DFT results

## reaction Ru(CH3C(O)CC(CH3)O)(acac)* → Ru(acac)* + CH3C(O)CC(CH3)O* on Al-terminated RuAl(100), acac: acetylacetonate
RPBE//rev-vdW-DF2 results
remark: the barrier may be far too high, as the path may not begin at the reactant's lowest pose
reaction barrier measured from the adsorbed reactant: 2.05 eV

## the reaction CH3CH* → CH3C* + H* on Si-terminated hexagonal MoSi2(10-11)
rev-vdW-DF2 results
remark: this method missed its lab check
reaction barrier measured from the adsorbed reactant: 0.82 eV

## cyclo[CH2CH2CH2CH2CH2CH2](ads) → cyclo[CH2CH2CH2CH2CH2CH](ads) + H(ads) over Si-terminated Mo3Si (110)
RPBE//rev-vdW-DF2 results
remark: the barrier may be too low, as DFT didn't follow the whole path; the reactant is unbound in this method, so this means little
reaction barrier measured from the adsorbed reactant: 1.59 eV

## reaction Al(CH3CH(CH3)O)(N(CH3)2)* → Al(CH3CH(CH3)O)* + N(CH3)2* on Al-terminated Al3Ti(110)
rev-vdW-DF2 results
remark: this method missed its lab check
reaction barrier measured from the adsorbed reactant: 1.12 eV

## reaction Ru(cod)(CO)3* → Ru(cod)(CO)2* + CO* on Ru(0001), cod: 1,5-cyclooctadiene
optB88-vdW//rev-vdW-DF2 results
remark: the same calculation in rev-vdW-DF2 missed its lab check; a ligand is bound by another atom than usual; the saddle is mainly another motion than the bond's breaking; the top lies below the separated reactants or products
reaction barrier measured from the adsorbed reactant: -0.02 eV

## the reaction BH2* → BH* + H* on Mo(111)
optB88-vdW//rev-vdW-DF2 results
remark: the same calculation in rev-vdW-DF2 missed its lab check
reaction barrier measured from the adsorbed reactant: 0.49 eV

## the reaction Al(CH3)Cl2* → Al(CH3)Cl* + Cl* on Al/Sc-terminated Al3Sc(111)
RPBE//rev-vdW-DF2 results
reaction barrier measured from the adsorbed reactant: 0.09 eV
transition-state energy referenced to the vapor-phase reactant: -0.69 eV

## the reaction CCHC(CHC)CHC* → CCHCCHC* + CHC* on Co(0001)
optB88-vdW//rev-vdW-DF2 results
remark: the same calculation in rev-vdW-DF2 missed its lab check
reaction barrier measured from the adsorbed reactant: 1.14 eV

## cleavage of one Al–Cl bond in adsorbed Al(CH3CH(CH2)CH3)Cl2 to give adsorbed Al(CH3CH(CH2)CH3)Cl and Cl on Al-terminated Al3Ta(110)
rev-vdW-DF2 results
remark: this method missed its lab check
reaction barrier measured from the adsorbed reactant: 0.52 eV
transition-state energy referenced to the vapor-phase reactant: -1.64 eV

## reaction Rh(acac)(cod)* → Rh(acac)* + cod* on Rh(111), acac: acetylacetonate, cod: 1,5-cyclooctadiene
rev-vdW-DF2 results
remark: this method missed its lab check; the path may rise further; only an estimate, as no saddle converged
reaction barrier measured from the adsorbed reactant: 1.58 eV
transition-state energy referenced to the vapor-phase reactant: -1.11 eV

## the reaction CNH2* → CNH* + H* on Si-terminated ZrSi2(021) (axes c < a < b)
optB88-vdW//rev-vdW-DF2 results
remark: the same calculation in rev-vdW-DF2 missed its lab check
reaction barrier measured from the adsorbed reactant: 0.83 eV

## CH2NC* → CH2* + CN* on Ni/Si-terminated NiSi(111)
optB88-vdW//rev-vdW-DF2 results
remark: the same calculation in rev-vdW-DF2 missed its lab check; the surface itself rearranges
reaction barrier measured from the adsorbed reactant: 1.44 eV

## hydrogen transfer from adsorbed CH2NH2 to the Si-terminated TiSi(210) surface (b < c < a setting) to form adsorbed CHNH2
r2SCAN+rVV10//rev-vdW-DF2 results
remark: the same calculation in rev-vdW-DF2 missed its lab check
reaction barrier measured from the adsorbed reactant: 0.90 eV

## the reaction CHCHCHCC* → CCHCHCC* + H* on Mo/N-terminated β-Mo2N(001)
RPBE//rev-vdW-DF2 results
reaction barrier measured from the adsorbed reactant: 0.96 eV

## CHNH* → CH* + NH* reaction on silicon-terminated MnP-type RhSi(011) (axes b < a < c)
r2SCAN+rVV10//rev-vdW-DF2 results
remark: the same calculation in rev-vdW-DF2 missed its lab check
reaction barrier measured from the adsorbed reactant: 1.88 eV

## reaction Ir(acac)2* → Ir(CH3C(O)CHC(CH2)O)(acac)* + H* on Si-terminated IrSi(011) (axes b < a < c), acac: acetylacetonate
r2SCAN+rVV10//rev-vdW-DF2 results
remark: the same calculation in rev-vdW-DF2 missed its lab check
reaction barrier measured from the adsorbed reactant: 0.52 eV